Computed values

With binary-encounter-Bethe (BEB) theory on G0W0 levels//ωB97X-D3(BJ), we obtain for gaseous GaMe(SH) (name: methyl(sulfanyl)gallium) (remark: not checked against measurements) a total electron impact ionisation cross-section at 8 eV of 0.0352 Å², a total electron impact ionisation cross-section at 10 eV of 0.365 Å², a total electron impact ionisation cross-section at 12 eV of 1.20 Å², a total electron impact ionisation cross-section at 15 eV of 2.67 Å², a total electron impact ionisation cross-section at 20 eV of 5.32 Å² and a total electron impact ionisation cross-section at 30 eV of 8.58 Å².
Calculations on InCl3 precursor or reactant on an unpassivated monoclinic ZrO2(-111) surface (molecularly adsorbed at 0.75 per nm²) with rev-vdW-DF2//r2SCAN+rVV10 (remark: not checked against measurements; counts from the monomer, though the vapour can be largely dimers) yield an adsorption energy E_ads (negative = exothermic) of -2.49 eV.
Calculations on an O atom (bonded to 1 H at 0.98 Å, 1 Si at 1.64 Å and 1 Hf at 2.30 Å; bonded to the added H; 0.7 Å into the amorphous SiO2 from the interface) at an O vacancy with added H (charge +3; 1.4 Å into the amorphous SiO2 from the interface) in a stack of o-Hf0.5Zr0.5O2(100) on a-SiO2 with HSE06 (remark: one small model of the interface; the alloy is an ordered stand-in; includes a wider rearrangement of the stack; atoms move off their sites; the passivant doesn't stay bonded at the defect) yield a net charge on O from ground-state IAO population analysis of -0.78 e.
With r2SCAN on r2SCAN+rVV10 geometries, we obtain for reacted H2S (split into SH (on Si) and H (on C)) on 4H-SiC slab with a bare (11-20) face (adsorption density 0.93 nm⁻²) (remark: other products may be lower) a vacuum-level shift upon adsorption (vs. the adsorbate-free surface) of 0.04 eV.
With r2SCAN ΔSCF on r2SCAN+rVV10 geometries, we obtain for a surface Ta atom (bonded to H and 5 N; 0.6 Å below the adsorbate-free surface's top heavy atom; one of 3 alike) beside intact adsorbed Si2H6 on bare cubic TaN(100), distorted (coverage 0.65 per nm²) (remark: its lab check passed, but had no case like this; the thin slab distorts; the surface is metastable, as it has a lower form; the slab is probably too thin, so it may be 0.4 eV off; its calibration, in a metal, may not carry over; at best metastable, as a reacted form is lower) an E_B(Ta 4f7/2) (E_F = 0, calibrated to one experimental line) of 23.79 eV.
Calculations on Hf_{Si}–V_{N} in β-silicon nitride (charge 0, spin 1/2, on the N site with 3 Si at a mean 1.73 Å, about Cs symmetry, nucleus: N with 3 Si at 1.75 to 1.79 Å and 1 Hf at 2.74 Å, 2.74 Å from the atom with the most spin) with HSE06 yield a ¹⁴N HFC principal value A_ii (lowest in magnitude) of 30.4 MHz, a principal component of A(¹⁴N) with the second-largest magnitude of 30.7 MHz, a ¹⁴N hyperfine A-tensor eigenvalue with the largest absolute value of 39.7 MHz and a core spin-polarisation contribution to the ¹⁴N Fermi contact term of -2.35 MHz.
Calculations on a Ga atom (bonded to 4 O at 1.81 to 1.87 Å) (the lower in coupling of 2 such) in a-In–Ga–Zn–O with cation ratio In:Ga:Zn = 1:3:2 (melt-quench model no. 8, without defects) with r²SCAN (remark: such values missed their lab check; a learned potential made the glass) yield a C_Q(⁷¹Ga) of -14.5 MHz and an asymmetry η_Q of the quadrupole coupling tensor of 0.50.
With r2SCAN+rVV10, we obtain for the band of the antisymmetric Ru-C stretch of C bonded to O and Ru (mixed with the skeletal bend at Ru bonded to six C and O; rock of CH3 bonded to C; the lower in wavenumber of 2 such; one mode per cell) at the reacting site after the step Ru(dmbd)(CO)3 → Ru(dmbd)(CO)2* + CO (dmbd = 2,3-dimethylbutadiene) on hydroxylated α-Al2O3(0001) surface with 15.3 bridging OH groups per nm² (lateral cell size 1.4 nm²) (remark: the product may have lower forms) an average interatomic distance in the bonds that stretch of 1.877 angstrom, an interatomic force constant along the bond axis, from the Cartesian Hessian of 11.3 eV/Å² and a contrib. of named motion to band of 24 %.
Calculations on the surface reaction SiH3N(CH3)2(a) → N(CH3)2(a) + SiH3(a) on NiSi(010) terminated by both Ni and Si atoms (cell with b < a < c) with harmonic transition-state theory on optB88-vdW//rev-vdW-DF2 (remark: the same calculation in rev-vdW-DF2 missed its lab check on barriers) yield a lg(k_fwd/s⁻¹) at 200 °C of 10.4, a lg(k_fwd/s⁻¹) at 300 °C of 11.1, a lg(k_fwd/s⁻¹) at 400 °C of 11.5 and a log₁₀ of the surface reaction probability per collision from the gas phase at 300 °C of 0.0.
Calculations on thermal ALD of W on W(110) using W(CH3)6 and O2 (doses: 10 Pa for 2 s then 100 Pa for 10 s, with 5 s purges) with a mean-field microkinetic model on optB88-vdW//rev-vdW-DF2 (worse than guessing on published processes) (remark: this model missed its lab check; the growth of metal is probably false, as such processes give oxides; the model has no sink for the precursor's carbon, so any that stays limits growth; saturation is unsure, as dense layers rebuild the surface; self-limited growth, with solid W17O47 favoured) yield a net per-cycle W growth at 100 °C of 2.2 atoms/nm² and a net per-cycle W growth at 200 °C of 2.4 atoms/nm².
Calculations on Al(Me-amd)I adsorbed on Al/Cu-terminated θ-CuAl2(101) (Me-amd: N,N'-dimethylacetamidinate) with rev-vdW-DF2 (remark: this method missed its lab check) yield an E_form (ref. Al(s), CH4(g), NH3(g), HI(g), H2(g)) of 1.06 eV.
With PBEsol + Kubo-Greenwood, we obtain for fluorine atoms randomly occupying silicon lattice sites in orthorhombic titanium disilicide (TiSi2) [Fddd, #70] (mean over directions with stationary atoms, defect-to-lattice-site ratio 6.2:100, or 9% of the silicon positions) (remark: many defects may have changed form on relaxing) a ρ_res of 140 uOhm cm and a residual electrical resistivity normalized by defect concentration of 23 μΩ cm per % of sites.
Calculations on 3-atom niobium nucleus on α-cristobalite SiO2(101) bearing 4.9 single (non-geminal) silanols per nm² (lowest-energy structure found, unreacted with the surface) with rev-vdW-DF2 (remark: the same calculation in r2SCAN+rVV10 missed its lab check; may include a change of the surface itself; rests on an intact structure that is metastable against reacting with the surface) yield a binding energy per atom relative to isolated adatoms (positive = bound) of 2.85 eV, an adatom detachment energy (one atom, final state an isolated adatom) of 4.15 eV and an energy per atom above the bulk-metal reference of 3.46 eV.
Calculations on the reaction O-H* + SnCl4 → O-SnCl3* + HCl (first ligand exchange) on hydroxylated β-Ga2O3(010), with 5.8 terminal OH and 5.8 bridging OH per nm² (1.37 nm² cell) with r2SCAN+rVV10 (remark: this method missed its lab check on barriers) yield an activation barrier relative to the adsorbed state of 1.31 eV, a transition state energy with respect to the isolated reactants of -0.59 eV and a reverse barrier from the adsorbed products of 0.09 eV.
Calculations on the dissociation step *CH3OH → *CH3 + *OH on F/Ir(211) with 12.8 F atoms per nm² already on the surface (simulation cell of 1.09 nm² in the surface plane) with rev-vdW-DF2 (remark: the barrier may be far too high, as the path may not begin at the reactant's lowest pose) yield a length of the breaking C-O bond in the transition state of 2.33 angstrom, an absolute value of the transition-state imaginary frequency, frozen slab of 294 1/cm, a Q_ads^TS (Bader, net) of 0.19 e and a ΔZPE‡ (forward) of -0.14 eV.
With ωB97X-D3(BJ), we obtain for gaseous WH(SiH2Cl)Cp2 a net dipole moment of 4.89 D.
With r2SCAN with half a core hole, we obtain for an O atom (neighbours Zn at 1.96 Å (which has 4 O), Zn at 1.99 Å (4 O), In at 2.17 Å (6 O), Zn at 2.21 Å (5 O)) in amorphous In-Zn oxide (In:Zn = 1:2) (defect-free, quenched sample 1, 1 eV broadening, energy scale calibrated to ZnO's measured peak) (remark: not checked against measurements; a learned potential made the glass) an O K-edge absorption cross section at the 1st of 3 peaks of 1.04 Mb, a σ_abs at O K-edge peak 2 of 3 of 1.08 Mb and an oxygen K-edge X-ray absorption cross section at peak 3 of 3 of 0.67 Mb.
Calculations on the reaction GeCl2(g) → GeCl2* (addition to dangling bonds; the Ge atom bridges the two sites) at two bonded surface atoms (bare Ge and bare Ge) on otherwise H-covered Ge(110) (1.36 nm² cell) with transition-state theory on r2SCAN+rVV10 (remark: this method missed its lab check on barriers; a barrierless path may exist; a lower path may exist) yield a log₁₀ of the first-order rate constant for reaction from the adsorbed state, in s⁻¹, at 300 °C of 10.6, a log₁₀ of the first-order rate constant for reaction from the adsorbed state, in s⁻¹, at 400 °C of 10.9 and a log₁₀ of the first-order rate constant for reaction from the adsorbed state, in s⁻¹, at 500 °C of 11.1.
Calculations on cubic platinum dialuminide (PtAl2) [Fm-3m, #225] (C1 fluorite lattice, fully relaxed shear along [11-2] on the (111) plane) with r²SCAN (remark: this method missed its lab check; in r2SCAN an instability sets in before the peak) yield a τ_ideal (true shear stress, first peak) of 12.9 GPa and a normalized ideal shear strength τ_max/G of 0.325.
Calculations on an O atom (bonded to 1 H at 0.98 Å, 2 Hf at 2.19 to 2.48 Å and 1 Zr at 2.32 Å; bonded to the added H; 2.1 Å into the amorphous Hf0.5Zr0.5O2 from the SiO2/Hf0.5Zr0.5O2 interface nearest the channel's lower face) at interstitial H (charge +1; 1.4 Å into the amorphous Hf0.5Zr0.5O2 from the SiO2/Hf0.5Zr0.5O2 interface nearest the channel's lower face) in a stack of Hf0.5Zr0.5O2/SiO2 gate stack on Si(001) with HSE06 ΔSCF (remark: atoms' shifts narrowly missed their lab check; one small model of the interface; a final state kept from drawing electrons into an empty level) yield an O 1s core-level shift (CLS) referenced to the same atom in the defect-free cell of 1.90 eV.
Calculations on B1-phase ZnO with Hf occupying 2.08% of the cation sites and 2.08% of the cation sites vacant for charge compensation (stress-free, Zn46HfO48 SQS supercell, one configuration) with HSE06 on r2SCAN+rVV10 geometries (remark: this method missed its lab check) yield a computed E_g (counting any defect levels) of 2.80 eV.
Calculations on a single interstitial Ni atom in a-ZrSiO4 (E_F = E_CBM − E_g/2) with r²SCAN (remark: not checked against measurements; a learned potential made the glass) yield a ground-state charge state of 2 e.
Calculations on tetragonal P42/nmc Hf0.75Zr0.25O2 with Ca substituting 6.25% of the cation sites and charge-compensating vacancies on 3.12% of the O sites (stress-free, Hf23Zr7Ca2O62 SQS supercell, one configuration) with r2SCAN+rVV10 (remark: this method missed its lab check; the tetragonal cell is distorted, and is tetragonal only on average) yield a relative energy with respect to the ferroelectric Pca2_1 phase of -15.5 meV per formula unit.
Calculations on the band of the rock of CH3 bonded to C (mixed with the C-C stretch of CH3 bonded to C; the 3rd highest in wavenumber of 3 such; 2 modes per cell) at the reacting site after the step AlMe2(OiPr) → AlMe(OiPr)* + Me* on clean (110) surface of molybdenum (lateral cell size 1.1 nm²) with PBEsol (remark: such values missed their lab check in r2SCAN+rVV10; the product may have lower forms) yield an intensity-weighted average harmonic wavenumber of 875 1/cm.